According to r2SCAN, Cs2NaNbOF5 [I4mm] (+0.5% uniaxial strain along [110]) has a lattice constant a of 6.323 Å, a lattice constant c of 8.719 Å, a density of 4.695 g/cm³, a mean distance to the nearest neighbour of 2.260 Å, a shortest distance from O to its first shell of neighbours of 1.776 Å and a longest distance from O to its first shell of neighbours of 1.776 Å.
According to r2SCAN, Ag9Au [Pmmm] (remark: doubtful: the k-mesh, or the interpolation on it, may be too coarse) has a lattice constant a of 2.934 Å, a lattice constant b of 4.017 Å and a lattice constant c of 14.70 Å.
According to r2SCAN, Rh4AuMg3 [I41/amd] (at 7.5 GPa) has a lattice constant a of 6.138 Å, a lattice constant c of 12.11 Å, a density of 9.919 g/cm³, a mean distance to the nearest neighbour of 2.620 Å, a shortest distance from Au to its first shell of neighbours of 2.696 Å and a longest distance from Au to its first shell of neighbours of 3.071 Å.
At the r2SCAN level, Cr3Si-type Mo3Sn shows a lattice constant a of 5.098 Å, a density of 10.19 g/cm³ and a mean distance to the nearest neighbour of 2.624 Å. As measured, it has a = 5.09 Å (A15).
According to HSE06+D3, GeI3 [R-3] has a lattice constant a of 7.430 Å, a lattice constant c of 23.47 Å, a density of 4.026 g/cm³, a mean distance to the nearest neighbour of 2.500 Å, a shortest distance from I to its first shell of neighbours of 2.512 Å and a longest distance from I to its first shell of neighbours of 2.512 Å.
According to r2SCAN+rVV10, WNbSeTe3 [P3m1] has a lattice constant a of 3.541 Å, a lattice constant c of 27.81 Å, a density of 8.122 g/cm³, a mean distance to the nearest neighbour of 2.718 Å, a shortest distance from W to its first shell of neighbours of 2.591 Å and a longest distance from W to its first shell of neighbours of 2.726 Å.
According to r2SCAN, VTiSi4 [F222] (+1.5% biaxial strain in the (001) plane) has a lattice constant a of 4.732 Å, a lattice constant b of 8.206 Å, a lattice constant c of 8.376 Å, a density of 4.312 g/cm³, a mean distance to the nearest neighbour of 2.489 Å and a shortest distance from V to its first shell of neighbours of 2.515 Å.
According to PBEsol, TiNb5Co4Ni2 [Imm2] has a lattice constant a of 4.169 Å, a lattice constant b of 11.94 Å, a lattice constant c of 6.525 Å, a density of 8.852 g/cm³ and a mean distance to the nearest neighbour of 2.483 Å.